Computed values

Co₂MnSi₀.₇₅Sn₀.₂₅ in #225, random solid solution by DFT-r2SCAN → avg. NN spacing (Co–Si) 2.43 Å, avg. NN spacing (Co–Sn) 2.54 Å
In₄.₅Sc₁.₅WO₁₂ in #148, random solid solution by DFT-r2SCAN → avg. NN spacing (In–O) 2.19 Å, avg. NN spacing (Sc–O) 2.15 Å
Sc₀.₅Cr₀.₅N in #225, random solid solution by DFT-r2SCAN → avg. NN spacing (Sc–N) 2.19 Å, avg. NN spacing (Cr–N) 2.13 Å
CdSn0.75Ge0.25As2 in I-42d, random alloy by r2SCAN+rVV10 → avg. NN spacing (Sn–As) 2.61 Å, avg. NN spacing (Ge–As) 2.45 Å
Ti₀.₇₅V₀.₂₅Al₃ in #139, random solid solution by DFT-r2SCAN → avg. NN spacing (Ti–Al) 2.80 Å, avg. NN spacing (V–Al) 2.78 Å
YScO₃ in #206, random solid solution by DFT-r2SCAN → avg. NN spacing (Y–O) 2.26 Å, avg. NN spacing (Sc–O) 2.15 Å
Lu₀.₂₅Gd₀.₇₅TaO₄ in #13, random solid solution by DFT-r2SCAN → avg. NN spacing (Lu–O) 2.35 Å, avg. NN spacing (Gd–O) 2.40 Å
(Ag₀.₁₂₅Cu₀.₈₇₅)₂CdSiS₄ in #31, random solid solution by DFT-r2SCAN → avg. NN spacing (Ag–S) 2.50 Å, avg. NN spacing (Cu–S) 2.31 Å
(Cu₀.₇₅Au₀.₂₅)₂O in #224, random solid solution by DFT-r2SCAN → avg. NN spacing (Cu–O) 1.84 Å, avg. NN spacing (Au–O) 2.05 Å
ScGe₀.₂₃₃Ga₀.₇₆₇ in #63, random solid solution by DFT-r2SCAN → avg. NN spacing (Sc–Ge) 2.89 Å, avg. NN spacing (Sc–Ga) 2.89 Å, mean nearest-neighbour Ge–Ge distance 2.61 Å, avg. NN spacing (Ge–Ga) 2.55 Å, mean nearest-neighbour Ga–Ga distance 2.53 Å
CuAl(S₀.₃₇₅Se₀.₆₂₅)₂ in #122, random solid solution by DFT-r2SCAN → avg. NN spacing (Cu–S) 2.30 Å, avg. NN spacing (Cu–Se) 2.43 Å, avg. NN spacing (Al–S) 2.28 Å, avg. NN spacing (Al–Se) 2.39 Å
SnS1.259Te0.741 in P-3m1, random alloy by r2SCAN+rVV10 → avg. NN spacing (Sn–S) 2.61 Å, avg. NN spacing (Sn–Te) 2.90 Å